Simulation summary

When Mo9 Ta2 Ti1 (Immm) is calculated with HSE06, the DOS near EF (about ±0.4 eV) is 0.438 states/eV per atom.
When Co2 Pt1 Sc1 (P4/mmm) (ferromagnetic alignment) is calculated with WC, the DOS near EF (about ±0.4 eV) is 1.170 states/eV per atom, the near-EF spin polarization is -63.92 % and the highest spin moment of any atom is 1.363 μB.
We ran HISS on ZrNi3Si2 (C2/m) and found that its DOS near EF (about ±0.4 eV) is 0.365 states/eV per atom.
We ran PBEsol on Au1 Ca1 In1 (Pnma) (2 GPa) and found that its DOS near EF (about ±0.4 eV) is 0.441 states/eV per atom.
When In4NP2Sb (P3m1) (P3m1 order with 30% unlike pairs) is calculated with PBEsol, the DOS near EF (about ±0.4 eV) is 0.135 states/eV per atom and the total energy with respect to the P3m1 configuration with 40% unlike-atom pairs is 1.222 meV/atom.
We ran r²SCAN on Co4 Hf1 In4 Ni4 Zr3 (P4̄3m) and found that its DOS near EF (about ±0.4 eV) is 0.287 states/eV per atom, its near-EF spin polarization is 37.43 % and its highest spin moment of any atom is 1.590 μB.
When Hf9 Ni11 (I4/m) (4 GPa) is calculated with HSE06, the DOS near EF (about ±0.4 eV) is 0.423 states/eV per atom.
When Al3 Pt1 Ti2 (P6₃/mmc) (under biaxial strain of +3% in the (0001) plane) is calculated with PBEsol+SOC, the DOS near EF (about ±0.4 eV) is 0.912 states/eV per atom, the highest spin moment of any atom is 0.424 μB and the maximum on-site orbital magnetic moment (absolute value) is 0.005 μB.
When Co4 Si4 Zr3 (Immm) (under biaxial strain of -1.6% in the (001) plane) is calculated with PBEsol, the DOS near EF (about ±0.4 eV) is 0.673 states/eV per atom, the strain-induced change in total energy is 8.843 meV/atom and the average of the two in-plane principal stresses (tension taken as positive) is -6.620 GPa.
When BiS (P-3m1) is calculated with optB88-vdW (remark: doubtful), the DOS near EF (about ±0.4 eV) is 0.152 states/eV per atom.
When V2RhAuNi8 (P-4m2) is calculated with MVS, the DOS near EF (about ±0.4 eV) is 1.042 states/eV per atom.
We ran PBEsol on Bi1 Fe2 Pd9 (I4/mmm) (5 GPa) (remark: not the ground state) and found that its DOS near EF (about ±0.4 eV) is 0.891 states/eV per atom, its near-EF spin polarization is -46.17 % and its highest spin moment of any atom is 3.360 μB.
When L12 FePd3 (Pm-3m) (spins ferromagnetic) is calculated with r2SCAN+SOC, the DOS near EF (about ±0.4 eV) is 0.743 states/eV per atom, the highest spin moment of any atom is 3.506 μB and the maximum on-site orbital magnetic moment (absolute value) is 0.061 μB. Measurements on FePd3 (Cu3Au type, Pm-3m) find an ordered moment of 3.1 μB (for Fe, atomically ordered, neutron diffraction).
When Ag1 Au1 Cu4 (C2/m) (-1% uniaxial strain parallel to [010]) is calculated with PBEsol, the DOS near EF (about ±0.4 eV) is 0.282 states/eV per atom, the strain-induced change in total energy is 0.226 meV/atom and the σ_uniaxial (tensile > 0) is -0.613 GPa.
We ran r²SCAN on BaPbTiNbO6 (I4/mmm) (at 1.5 GPa) and found that its DOS near EF (about ±0.4 eV) is 0.235 states/eV per atom.
We ran PBEsol on CrSn2O6 (P42/mnm) (-2.4% uniaxial strain along [110], other dimensions held) and found that its DOS near EF (about ±0.4 eV) is 0.251 states/eV per atom, its near-EF spin polarization is 99.97 %, its highest spin moment of any atom is 1.975 μB, its strain-induced change in total energy is 9.480 meV/atom and its σ_uniaxial (tensile > 0) is -11.05 GPa.
When Cu2 Ga2 Hf1 Zr1 (P6̄m2) (+0.5% uniaxial strain parallel to [0001]) is calculated with r²SCAN, the DOS near EF (about ±0.4 eV) is 0.622 states/eV per atom, the strain-induced change in total energy is -0.011 meV/atom and the σ_uniaxial (tensile > 0) is 0.520 GPa.
We ran BEEF-vdW on Al3 Lu9 O2 (P3̄m1) (in the unit cell of Sc₉Al₃O₂) and found that its DOS near EF (about ±0.4 eV) is 0.629 states/eV per atom.
We ran PBEsol on In2Au4SbBi (Cmme) (remark: doubtful) and found that its DOS near EF (about ±0.4 eV) is 0.419 states/eV per atom.
We ran MGGAC on Mg2 N4 Ta1 Zr1 (Imma) (ordered Imma structure with 62% unlike-atom pairs) and found that its DOS near EF (about ±0.4 eV) is 0.136 states/eV per atom.
We ran r²SCAN on Ga1 Ru2 V1 (P4/mmm) and found that its DOS near EF (about ±0.4 eV) is 0.466 states/eV per atom and its configurational energy (Fm3̄m ordering taken as zero) is 64.37 meV/atom.
We ran rVV10 on S10 Sn4 V1 (P3̄m1) (in the unit cell of VSn₄Se₁₀) and found that its DOS near EF (about ±0.4 eV) is 0.249 states/eV per atom, its near-EF spin polarization is 74.34 % and its highest spin moment of any atom is 1.467 μB.
We ran PBEsol on In2 Pt1 (I4/mcm) and found that its DOS near EF (about ±0.4 eV) is 0.393 states/eV per atom.
When pyrochlore Ca₂Ru₂O₇ is calculated with PBEsol, the DOS near EF (about ±0.4 eV) is 0.646 states/eV per atom.
We ran LDA on Si (Cmcm) (remark: doubtful) and found that its DOS near EF (about ±0.4 eV) is 0.379 states/eV per atom.
We ran OFR2 on Cd8 Rh1 U2 (P4/mmm) and found that its DOS near EF (about ±0.4 eV) is 1.028 states/eV per atom.
We ran SOGGA on S1 V1 (P6₃mc) (up-up-down-down spin configuration) and found that its DOS near EF (about ±0.4 eV) is 0.977 states/eV per atom, its highest spin moment of any atom is 1.896 μB and its total energy difference ΔE relative to the FM-initialised state is -1.287 meV per V atom.
We ran HSE03 on Al3 Pt5 (Pbam) and found that its DOS near EF (about ±0.4 eV) is 0.240 states/eV per atom.
When WTiCrC3 (P3m1) is calculated with r²SCAN, the DOS near EF (about ±0.4 eV) is 0.500 states/eV per atom, the near-EF spin polarization is 19.24 % and the highest spin moment of any atom is 0.396 μB.
When C1 Mo2 (Pnma) is calculated with OFR2, the DOS near EF (about ±0.4 eV) is 0.524 states/eV per atom.
We ran LDA on PtV2SnS8 (P2/m) and found that its DOS near EF (about ±0.4 eV) is 0.567 states/eV per atom, its near-EF spin polarization is 48.80 % and its highest spin moment of any atom is 1.124 μB.
We ran r²SCAN on Ag1 Ca2 Cu3 Ni6 (Imm2) (+1.5% [001] uniaxial strain, lateral dimensions fixed) and found that its DOS near EF (about ±0.4 eV) is 0.964 states/eV per atom, its strain-induced change in total energy is 1.734 meV/atom and its σ_uniaxial (tensile > 0) is 2.661 GPa.